{"formula": "BaTm2UO7", "sg": "Cmcm, orthorhombic", "case": "temperature: 300", "xc": "Boltzmann equation in PET-OMat, on a structure that the potential relaxed and DFT didn't", "mean frequency-normalised phonon linewidth at room temperature from MLIP-based Boltzmann transport [%]": 22.6}
{"formula": "magnesium polonide (MgPo)", "sg": "Fm-3m, cubic", "case": "temperature: 300", "xc": "Boltzmann equation in PET-MAD, on a structure that the potential relaxed and DFT didn't", "mean frequency-normalised phonon linewidth at room temperature from MLIP-based Boltzmann transport [%]": 14.1}